Computed values

compound & space group & case & theory & remark & result \\
\hline
an extra Ir atom in amorphous WO3 & - & Fermi level at mid-gap & r2SCAN meta-GGA & not checked against measurements; a learned potential made the glass & most stable charge state 3 e \\
Ni_i in amorphous TiO2 & - & Fermi level at mid-gap & r2SCAN meta-GGA & not checked against measurements; a learned potential made the glass & most stable charge state 2 e \\
Ti_i in amorphous Ga2O3 & - & Fermi level at mid-gap & r²SCAN+rVV10 on r²SCAN geometries & not checked against measurements; a learned potential made the glass & most stable charge state 4 e \\
an extra Ge atom in amorphous SiBCN with 8% H & - & Fermi level at mid-gap & HSE06 on r²SCAN geometries & not checked against measurements; the glass is a bond-switching model; no lower charge was tried; the guest binds to a flaw of the glass in some cells & most stable charge state 0.00 e \\
Si & Fd-3m & interstitial V at the 30° Shockley partial, Burgers vector 1/6⟨112⟩, line along ⟨110⟩, glide plane (111), core structure: glide set, with its core atoms paired along the line, one defect per 15.4 Å of line & HSE06 on r²SCAN geometries & not checked against measurements & thermodynamically stable defect charge state at the core, midgap Fermi level 1 e; ground-state charge of the defect in bulk material away from the dislocation, E_F at the middle of the band gap 1 e; core-site defect level (+2/+1) above bulk E_v 0.34 eV; core-site defect level (+1/0) above bulk E_v 0.99 eV; ε(+2/+1) − E_VBM in the bulk 0.44 eV; ε(+1/0) − E_VBM in the bulk 1.00 eV \\
indium phosphide & F-43m & Te_P at the P core of the 90° Shockley partial dislocation, Burgers vector 1/6⟨112⟩, line along ⟨110⟩, glide plane (111), core structure: glide set, with the double-period reconstruction, one defect per 16.7 Å of line & HSE06 on r²SCAN geometries & not checked against measurements & thermodynamically stable defect charge state at the core, midgap Fermi level 1 e; ground-state charge of the defect in bulk material away from the dislocation, E_F at the middle of the band gap 1 e \\
Sr_i in amorphous Si2N2O & - & Fermi level at mid-gap & r²SCAN+rVV10 on r²SCAN geometries & not checked against measurements; a learned potential made the glass; no lower charge was tried; the guest binds to a flaw of the glass in some cells & most stable charge state 0.00 e \\
silicon carbide & F-43m & Na interstitial at the C-core 30° Shockley partial dislocation, Burgers vector 1/6⟨112⟩, line along ⟨110⟩, glide plane (111), core structure: glide set, with its core atoms paired along the line, one defect per 12.3 Å of line & HSE06 on r²SCAN geometries & not checked against measurements & thermodynamically stable defect charge state at the core, midgap Fermi level 1 e; ground-state charge of the defect in bulk material away from the dislocation, E_F at the middle of the band gap 1 e \\
Ag_i in amorphous GeSe2 & - & Fermi level at mid-gap & DD-PBE0 on r²SCAN geometries & not checked against measurements; a learned potential made the glass; no lower charge was tried; the guest binds to a flaw of the glass in some cells & most stable charge state -1 e \\
Rh_i in amorphous Y2Si2O7 & - & Fermi level at mid-gap & r²SCAN+rVV10 on r²SCAN geometries & not checked against measurements; a learned potential made the glass & most stable charge state 1 e \\
gallium nitride & P6_3mc & calcium on the gallium sublattice at a threading mixed dislocation with b = 1/3⟨11-23⟩, Burgers vector 1/3⟨11-23⟩, line along [0001], glide plane (1-100), lowest core structure found, one defect per 10.4 Å of line & HSE06 on r²SCAN geometries & not checked against measurements & thermodynamically stable defect charge state at the core, midgap Fermi level -1 e; ground-state charge of the defect in bulk material away from the dislocation, E_F at the middle of the band gap -1 e; core-site defect level (+1/0) above bulk E_v 1.06 eV; core-site defect level (0/-1) above bulk E_v 1.44 eV; ε(+1/0) − E_VBM in the bulk 0.03 eV; ε(0/-1) − E_VBM in the bulk 0.25 eV \\
Ga_i in amorphous La2Si2O7 & - & Fermi level at mid-gap & r²SCAN+rVV10 on r²SCAN geometries & not checked against measurements; a learned potential made the glass & most stable charge state 3 e \\
Mg_i in amorphous Zn2SiO4 & - & Fermi level at mid-gap & HSE06 on r²SCAN geometries & not checked against measurements; a learned potential made the glass & most stable charge state 2 e \\
Ag_i in amorphous Al3O3N & - & Fermi level at mid-gap & PBEsol on r²SCAN geometries & not checked against measurements; a learned potential made the glass & most stable charge state 1 e \\
a-SiO2 (low density) containing one interstitial Mo atom & - & Fermi level at mid-gap & r²SCAN+rVV10 on r²SCAN geometries & not checked against measurements; the glass is a bond-switching model; a higher charge may be more stable & most stable charge state 1 e \\
an extra Ru atom in amorphous GeO2 & - & Fermi level at mid-gap & r²SCAN+rVV10 on r²SCAN geometries & not checked against measurements; a learned potential made the glass; a higher charge may be more stable & most stable charge state 1 e \\
Ag_i in amorphous GeSe & - & Fermi level at mid-gap & r2SCAN meta-GGA & not checked against measurements; a learned potential made the glass; no lower charge was tried & most stable charge state -1 e \\
germanium & Fd-3m & O on an interstitial site at the 90° Lomer dislocation, Burgers vector 1/2⟨110⟩, line along ⟨110⟩, glide plane (001), core structure: 5/7 ring, one defect per 16.1 Å of line & HSE06 on r²SCAN geometries & not checked against measurements; an electronic state is unsure; the crystal between the cell's cores is strongly sheared & equilibrium charge state q at the dislocation core for E_F = E_VBM + 12% of E_g 0.00 e; lowest-formation-energy charge state in the bulk crystal, E_F − E_V = 12% of E_g 0.00 e \\
Mn_i in amorphous InGaZnO4 & - & Fermi level at mid-gap & r²SCAN+rVV10 on r²SCAN geometries & not checked against measurements; a learned potential made the glass & most stable charge state 3 e \\
an extra Pt atom in hydrogenated amorphous silicon carbonitride (SiCN:H) with 39% H & - & Fermi level at mid-gap & PBEsol on r²SCAN geometries & not checked against measurements; the glass is a bond-switching model & most stable charge state 0.00 e \\
added germanium atom in sp²-hybridized amorphous BN & - & Fermi level at mid-gap & DD-PBE0 on r²SCAN geometries & not checked against measurements; the glass is a bond-switching model; no lower charge was tried; the guest binds to a flaw of the glass in some cells & most stable charge state 0.00 e \\
interstitial Ti in a-SiCN:H with 21 at.% H & - & Fermi level at mid-gap & HSE06 on r²SCAN geometries & not checked against measurements; the glass is a bond-switching model; no lower charge was tried; the guest binds to a flaw of the glass in some cells & most stable charge state 0.00 e \\
Cd_i in amorphous Si3N4 & - & Fermi level at mid-gap & r²SCAN+rVV10 on r²SCAN geometries & not checked against measurements; a learned potential made the glass; no lower charge was tried; the guest binds to a flaw of the glass in some cells & most stable charge state 0.00 e \\
K_i in amorphous Ta3N5 & - & Fermi level at mid-gap & DD-PBE0 on r²SCAN geometries & not checked against measurements; a learned potential made the glass & most stable charge state 1 e \\
Ni_i in amorphous ZrO2 & - & Fermi level at mid-gap & DD-PBE0 on r²SCAN geometries & not checked against measurements; a learned potential made the glass & most stable charge state 2 e \\
an extra Ge atom in amorphous SiOCN with 11% H & - & Fermi level at mid-gap & DD-PBE0 on r²SCAN geometries & not checked against measurements; the glass is a bond-switching model; no lower charge was tried & most stable charge state 0.00 e \\
Y_i in amorphous ZrO2 & - & Fermi level at mid-gap & r²SCAN+rVV10 on r²SCAN geometries & not checked against measurements; a learned potential made the glass & most stable charge state 3 e \\
Ir_i in amorphous Al2SiO5 & - & Fermi level at mid-gap & r²SCAN+rVV10 on r²SCAN geometries & not checked against measurements; a learned potential made the glass & most stable charge state 0.00 e \\
a-SiO2 (low density) containing one interstitial Ir atom & - & Fermi level at mid-gap & HSE06 on r²SCAN geometries & not checked against measurements; the glass is a bond-switching model & most stable charge state 0.00 e \\
single Ag impurity atom in glassy SiOₓ with x = 1.5 & - & Fermi level at mid-gap & DD-PBE0 on r²SCAN geometries & not checked against measurements; the glass is a bond-switching model & most stable charge state 1 e \\
Co_i in amorphous MgSiO3 & - & Fermi level at mid-gap & r2SCAN meta-GGA & not checked against measurements; a learned potential made the glass & most stable charge state 1 e \\
aluminum nitride & P6_3mc & N-site S at an a-type TED, Burgers vector 1/3⟨11-20⟩, line along [0001], glide plane (1-100), core structure: 4 ring, one defect per 10.0 Å of line & HSE06 on r²SCAN geometries & not checked against measurements & thermodynamically stable defect charge state at the core, midgap Fermi level 1 e; ground-state charge of the defect in bulk material away from the dislocation, E_F at the middle of the band gap 1 e; core-site defect level (+1/0) above bulk E_v 3.34 eV \\